Task: estimate the SevenNet-0 (machine-learned potential) result for Ge2Si3C3Sn2 in #160.
Answer: ΔEf 0.3 eV per atom

Q: What does PBE give for Ba2LaSbO6 in R-3?
A: The mass per unit volume is 6.348 g/cc, the average nearest-neighbor distance ⟨dNN⟩ is 2.212 Å, the unit-cell edge length a is 6.185 Å, the lattice constant c is 14.96 Å and the La-site bond length averaged over the 6 nearest neighbours is 2.376 Å.